Calculations on the (100) face of ScCoNiGe<sub>2</sub> (space group I-4m2, #119) (5.7 Å thin film) with DFT-HSE06 yield a calculated energy band gap of 0.00 eV.
Calculations on a (010) slab of Hf<sub>3</sub>Ti<sub>2</sub>In (t<sub>film</sub> ≈ 13 Å, surface ∥ parent {110}_tet) with DFT-HSE06 yield a work function φ of 3.84 eV.
Calculations on a neutral V<sub>Pt</sub> center (next to 2 Ge and 10 Pt) in Pt<sub>7</sub>Ge (space group Fm-3m, #225) (32-atom host supercell, Ge-rich regime) with DFT-r2SCAN yield a formation enthalpy of 0.25 eV.
With PBEsol+DMFT, we obtain for NbCrN (space group P4/nmm) a maximum PM-phase persistent d-shell moment of 0.111 Bohr magnetons and a maximum short-time (τ = 0) d-shell moment of 1.915 Bohr magnetons.
With HSE06+D3, we obtain for a 2D sheet of AlAsSiS (space group P3m1, #156) (thickness of 3 layers) a mean NN distance of 2.341 angstrom, a height difference Δz between the highest and lowest atoms of 20.62 angstrom and a mean interlayer d-spacing of 8.054 angstrom.
Calculations on the (11-20) face of La<sub>2</sub>BiTe (space group R-3m, #166) (6.9 Å thin film) with DFT-HSE06 yield a calculated energy band gap of 0.00 eV.
With DFT-HSE06, we obtain for the (110) surface of FeCo2Ni (space group P4mm) (7.0 Å film) a work function φ of 4.25 eV.
With DFT (LDA), we obtain for a 2D sheet of TaWS<sub>2</sub>Se<sub>2</sub> (space group Cm, #8) (thickness of 2 layers) a mean density of states in a window of roughly ±0.2 eV centred on E<sub>F</sub> of 0.506 states/eV per atom.
With HISS, we obtain for a sheet of MoNCl3 (space group P-1) (2 layers) an E<sub>vac</sub> − E<sub>CBM</sub> of 5.89 eV.
Calculations on a neutral S-on-Se antisite (site 1 of 3) in Ga8Se3S5 (space group P1) (32-atom cell, from the pure elements) with PET-OMat-S+D3(BJ) (machine-learned potential) yield a formation enthalpy of -0.39 eV.
Calculations on C substituting for N (next to 3 Ga and 1 In) in InGa3N2As2 (space group R3m) (1 in 8) with BLYP (remark: doubtful: it includes the strain energy of another functional's geometry) yield an energy of substitution of 0.74 eV.
With DFT-PBEsol, we obtain for a neutral V<sub>Ba</sub> center (site 2 of 2) in Ba<sub>2</sub>CN<sub>2</sub>BrI (space group Cm, #8) (supercell size: 28 atoms) a cell spin magnetic moment of 0.001 Bohr magnetons and a maximum local spin moment of 0.127 Bohr magnetons.
Calculations on a Mn<sub>Ge</sub> center (site 2 of 3) in wollastonite-type calcium metagermanate (1 in every 6 substituted) with DD-r2SCANH yield a calculated largest E<sub>g</sub> near the Fermi energy of 5.143 eV, a calculated gap between the highest occupied and lowest unoccupied levels of 5.143 eV, a cell spin magnetic moment of 3 Bohr magnetons and a maximum local spin moment of 2.621 Bohr magnetons.
With DFT-PBEsol, we obtain for the (100) face of GaAl<sub>4</sub>Sb<sub>5</sub> (space group I-4m2, #119) (6.5 Å thin film) a surface energy per unit area of 0.65 J/m2.
Calculations on a Bi<sub>Pb</sub> center in PbZn<sub>3</sub>S<sub>4</sub> (space group P-43m, #215) (1 in every 4 substituted) with DFT-r2SCAN yield a calculated largest E<sub>g</sub> near the Fermi energy of 1.033 eV and a calculated gap between the highest occupied and lowest unoccupied levels of 0.000 eV.
Calculations on the (11-20) face of Mg<sub>2</sub>CdHgSe<sub>4</sub> (space group P3m1, #156) (6.4 Å thin film) with HSEsol yield a calculated energy band gap of 2.62 eV.